Simulation summary

compound	symmetry	theory	modulus of rigidity (Hill average) [GPa]	polycrystalline Young's modulus (Hill) [GPa]	ν (Hill average)	longitudinal sound velocity vl (polycrystalline) [km/s]	polycrystalline transverse sound velocity [km/s]	Debye temperature derived from elastic moduli [K]
Al6CuRh5	#65	SevenNet-l3i5 (machine-learned potential)	32.44	92.03	0.418	5.536	2.072	293.7